Formula & Space group & System & Theory & Remark & Substitutional energy [eV] \\
\hline
Hf3TiN2 & Cc & Sn substituting for Ti, 1 in 6 & DFT-r2SCAN & doubtful: it includes the strain energy of another functional's geometry & 3.19 \\
GaAs & P$\bar{3}$m1 & Sn on the Ga site (Sn$_{\mathrm{Ga}}$), 1 in 18 & DFT-r2SCAN & doubtful: it includes the strain energy of another functional's geometry & 0.14 \\
Ga$_3$In$_5$Ir$_4$ & P$\bar{4}$3m & Sn on the Ga site (Sn$_{\mathrm{Ga}}$), 1 in 6 & DFT-r2SCAN & - & 0.05 \\
ScAlO3 & R32 & Ge substituting for Al, 1 in 8 & DFT-PBEsol & - & 5.17 \\
Zn$_3$MgO$_4$ & I$\bar{4}$2m & Al on the Zn site (Al$_{\mathrm{Zn}}$) (site 2 of 2), 1 in 12 & DFT-PBE & doubtful & -2.68 \\
CuAu-I ordered InGaAs2 & P-4m2 & Pb substituting for Ga, 1 in 8 & DFT (LDA) & doubtful: it includes the strain energy of another functional's geometry & 1.44 \\
GaInN$_2$ & Cm & Ge on the Ga site (Ge$_{\mathrm{Ga}}$) (site 1 of 3), 1 in 9 & DFT-PBE & - & 0.94 \\
zinc-blende CdS & - & Mg on the Cd site (Mg$_{\mathrm{Cd}}$), 1 in 16 & PET-OMat-S (machine-learned potential) & - & -1.53 \\
PdSeS & P2$_1$/c & Br on the Se site (Br$_{\mathrm{Se}}$), 1 in 8 & DFT-PBE & doubtful: it relaxed to a cell whose proportions differ from the given one's by over 8% & 0.26 \\
WVS₂Te₂ & P3m1 & I substituting for Te (next to 3 V), 1-in-8 replacement & WC & doubtful: it includes the strain energy of another functional's geometry & -0.23 \\
Ag & Fm-3m & Mg substituting for Ag, 1 in 27 & DFT-PBEsol & - & -0.58 \\
Ti$_2$ZrHfSi$_8$ & Cm & Ta on the Ti site (Ta$_{\mathrm{Ti}}$), 1 in 4 & DFT-PBEsol & - & 0.85 \\
Cu2O & Pn-3m & F substituting for O, 1 in 8 & revPBE & doubtful: it includes the strain energy of another functional's geometry & 0.91 \\
Heusler InAg$_2$Li & - & Sn on the Li site (Sn$_{\mathrm{Li}}$), 1 in 8 & MACE-MPA-0 (machine-learned potential) & - & 1.14 \\
AlIn$_5$As$_6$ & P1 & Mg on the In site (Mg$_{\mathrm{In}}$) (site 2 of 5), 1 in 20 & r²SCAN+rVV10 & doubtful: it includes the strain energy of another functional's geometry & 0.07 \\
GeSi$_2$ & P$\bar{3}$m1 & Co on the Si site (Co$_{\mathrm{Si}}$) (next to 1 Ge and 3 Si), under -1.2% of biaxial strain in the (0001) plane ({111} on the underlying cubic axes), 1 in 36 & r²SCAN+rVV10 & doubtful & 1.62 \\
TiWPd2Si4 & P4/mmm & Cd substituting for Pd (14-fold site), 1 in 8 & rev-vdW-DF2 & doubtful: it includes the strain energy of another functional's geometry & 1.80 \\
SnSi$_3$ & P$\bar{4}$m2 & Bi on the Sn site (Bi$_{\mathrm{Sn}}$), 1 in 8 & SevenNet-l3i5 (machine-learned potential) & - & 0.79 \\
SnGe$_7$ & R3m & Bi on the Sn site (Bi$_{\mathrm{Sn}}$), 1 in 4 & DFT-PBE & doubtful: it includes the strain energy of another functional's geometry & 0.74 \\
Mg$_6$S$_5$Se & P3m1 & Sb on the Se site (Sb$_{\mathrm{Se}}$), 1 in 4 & DFT-PBEsol & - & 3.36 \\
PtNiSi & P31m & In on the Si site (In$_{\mathrm{Si}}$) (next to 6 Ni and 3 Pt), 1 in 9 & r²SCAN+rVV10 & doubtful: it includes the strain energy of another functional's geometry & 1.12 \\
Zr3O & P6322 & N substituting for O, 1 in 6 & DFT-PBEsol & - & 1.73 \\
YLaO$_3$ & R32 & Sr on the Y site (Sr$_{\mathrm{Y}}$), 1 in 6 & r²SCAN+rVV10 & - & 4.41 \\
WAsBr & - & P on the As site (P$_{\mathrm{As}}$) in a sheet, under +2% of biaxial strain in its plane, 1 in 12 & LAK & doubtful: it includes the strain energy of another functional's geometry & -0.16 \\
PAsO$_4$ & Pnma & Si on the P site (Si$_{\mathrm{P}}$), 1 in 8 & PBE+D3(BJ) & - & 0.92 \\
Ti2HfCN2 & Imm2 & Sn substituting for Ti (site 1 of 2), 1 in 10 & SevenNet-0 (machine-learned potential) & - & 5.31 \\
HfRh3 & Pm-3m & Sc substituting for Hf, 1 in 8 & DFT-r2SCAN & doubtful & 0.73 \\
Al$_4$Cu & I4/mmm & Ni on the Cu site (Ni$_{\mathrm{Cu}}$), 1 in 5 & DFT-PBE & - & -0.95 \\
ZrHf$_3$C$_4$ & R$\bar{3}$m & Mo on the Hf site (Mo$_{\mathrm{Hf}}$) (site 2 of 2), 1 in 12 & MACE-MPA-0 (machine-learned potential) & - & 2.29 \\
Al$_2$FeCr & P4/mmm & Mo on the Cr site (Mo$_{\mathrm{Cr}}$), 1 in 8 & SevenNet-0 (machine-learned potential) & - & -0.23 \\
Co$_3$Ru$_2$Si$_5$ & P4/mmm & Ni on the Co site (Ni$_{\mathrm{Co}}$) (14-fold site), 1 in 12 & DFT-PBEsol & - & 0.29 \\
SiC & P3m1 & P on the Si site (P$_{\mathrm{Si}}$) (site 3 of 5), 1 in 20 & DFT-r2SCAN & - & 2.04 \\